Computed values

compound & space group & system & method & remark & result \\
\hline
Mg2Cd2Hg4Te3Se5 & I4mm & - & PET-OMat-S (machine-learned potential) & - & bulk modulus 48 GPa \\
ReIn$_6$Se$_7$ & P1 & pair in the middle configuration & HISS & - & calculated widest gap near the Fermi level 0.972 eV; calculated gap between filled and empty levels 0.972 eV \\
tetragonal Fe$_7$Ni & I4/mmm, tetragonal & - & r2SCAN+rVV10 & - & density of states within about 0.4 eV of the Fermi level 0.520 states/eV per atom; spin polarisation near the Fermi level -50.43 %; largest spin moment on one atom 2.897 μB \\
orthorhombic AgNiPt$_4$Rh$_3$ & Fmm2, orthorhombic & - & HSE06 & - & calculated band gap 0.00 eV \\
orthorhombic AlRbS$_2$ (110) surface & Ama2, orthorhombic & film thickness 10.5 Å & r²SCAN & - & electron affinity 2.53 eV \\
tetragonal MoNTa & P4/nmm, tetragonal & Ta-site Mn, 1 out of 8 & r2SCAN+rVV10 & - & substitution energy 1.54 eV \\
trigonal Br$_6$NaRbTe & P312, trigonal & - & PBEsol & - & elastic constant C33 8.07 GPa; elastic constant C44 4.87 GPa; Poisson's ratio (Hill average) 0.355; longitudinal speed of sound in a polycrystal 1.902 km/s; transverse speed of sound in a polycrystal 0.902 km/s; elastic Debye temperature 89.69 K \\
orthorhombic CrIr$_2$Rh (010) surface & Ama2, orthorhombic & film thickness 9.3 Å & MS-B86bl & - & work function 5.02 eV \\
cubic Bi$_4$Cu$_3$La$_3$ & I$\bar{4}$3d, cubic & - & HSE06 & - & calculated widest gap near the Fermi level 0.537 eV; calculated gap between filled and empty levels 0.537 eV \\
monoclinic Co$_3$U & C2/m, monoclinic & Co-site Fe (site 1 of 3), 1 out of 27 & PBEsol & - & density of states within about 0.4 eV of the Fermi level 1.611 states/eV per atom \\
Al$_2$Ga$_2$Mn$_3$ & - & film, in (100) orientation,, roughly 8 angstroms thick, using the ordered phase's crystallographic axes & PBEsol & - & density of states within about 0.2 eV of the Fermi level 0.651 states/eV per atom; spin polarisation near the Fermi level -1.10 %; largest spin moment on one atom 3.067 μB \\
orthorhombic Al$_5$CuRh$_6$ (010) surface & Cmmm, orthorhombic & film thickness 12.6 Å & r²SCAN & - & mean distance to the nearest neighbour 2.532 Å; distance between the film's outermost nuclei 10.60 Å; shortest distance between two atoms 2.503 Å \\
trigonal Co$_2$Fe$_7$ (10$\bar{1}$0) surface & P$\bar{3}$m1, trigonal & film thickness 3.4 Å & PET-OMat-S (machine-learned potential) & - & surface energy 2.59 J/m² \\
cubic GeIrPt & F$\bar{4}$3m, cubic & - & PBEsol & - & density of states within about 0.4 eV of the Fermi level 0.338 states/eV per atom \\
tetragonal H$_4$Na$_2$Pd & I4/mmm, tetragonal & - & GW (G0W0@HSE06) & - & calculated widest gap near the Fermi level 4.285 eV; calculated gap between filled and empty levels 4.285 eV \\
hexagonal Mo$_3$Ru$_5$ & P$\bar{6}$m2, hexagonal & - & r²SCAN & - & volume 14.3 Å³ per atom \\
tetragonal MnNb$_5$ (110) surface & P4/mmm, tetragonal & film thickness 9.0 Å & HISS & - & calculated band gap 0.00 eV \\
hexagonal CaCu$_2$Zn$_9$ & P6/mmm, hexagonal & neutral Cu monovacancy, supercell size: 36 atoms & r²SCAN & - & mean outward shift of the defect site's first shell of neighbours -0.070 Å; largest shift of a host atom 0.142 Å \\
tetragonal BaCaCo$_4$Ga$_8$Mg$_4$Sr$_2$ & I4/mmm, tetragonal & - & r²SCAN & - & calculated band gap 0.00 eV \\
cubic InPt$_7$ & Fm$\bar{3}$m, cubic & In-site Sn, 1 out of 4 & r2SCAN+SOC & doubtful: it includes the strain energy of another functional's geometry & substitution energy 0.31 eV \\
hexagonal AsRhZr & P$\bar{6}$2m, hexagonal & - & HSEsol & - & calculated band gap 0.00 eV \\
rhombohedral Pd$_3$Se$_2$ (0001) surface & R32, rhombohedral & film thickness 10.4 Å & HSE06 & - & density of states within about 0.2 eV of the Fermi level 0.536 states/eV per atom \\
rhombohedral AuLaO & R$\bar{3}$m, rhombohedral & - & PBEsol & - & formation energy -2.13 eV per atom \\
triclinic BaCrO$_7$P$_2$ & P$\bar{1}$, triclinic & - & HSE12s & - & calculated widest gap near the Fermi level 5.411 eV; calculated gap between filled and empty levels 5.411 eV; largest spin moment on one atom 3.373 μB \\
tetragonal Au$_5$Ga$_2$PdSr$_2$ & P4mm, tetragonal & - & LDA & doubtful: it includes the strain energy of another functional's geometry & energy of mixing from SrAu3Ga and SrPd3Ga in the P4/nmm structure 2.960 meV/atom \\
monoclinic Ba$_2$Cd$_2$Sb$_3$ & C2/m, monoclinic & neutral Ba monovacancy (6-fold site), relative to the pure elements, supercell of 28 atoms & r2SCAN+SOC & doubtful: it includes the strain energy of another functional's geometry & formation energy 4.01 eV \\
Al$_3$AsGaP$_3$ & - & film, in (11$\bar{2}$0) orientation,, slab thickness of about 10 Å, indexed in the ordered cell, As atoms nearest the surface replaced with Sb & optPBE-vdW & - & ionization energy 5.62 eV \\
monoclinic CuGa$_3$Hf$_3$ & C2/m, monoclinic & - & BEEF-vdW & - & density of states within about 0.4 eV of the Fermi level 0.575 states/eV per atom \\
rhombohedral AgIr$_2$LiO$_6$ & R3, rhombohedral & neutral Li monovacancy, relative to the pure elements, supercell of 40 atoms & LDA & doubtful: it includes the strain energy of another functional's geometry & formation energy 4.20 eV \\
orthorhombic HfTe$_5$ & Cmcm, orthorhombic & Hf-site vanadium, 1 out of 6 & r2SCAN+rVV10 & doubtful: the moment doesn't fit the electron count, so bands are partly filled on this k-mesh & net spin moment of the cell 1.273 μB; largest spin moment on one atom 1.644 μB \\
Mn3Ir & Fm-3m & - & PBEsol & doubtful & magnetic moment 1.45 μB per atom \\
tetragonal C$_2$La$_3$N$_3$Rh$_2$ & I4/mmm, tetragonal & C-site O, 1 out of 10 & r²SCAN & - & substitution energy -0.42 eV \\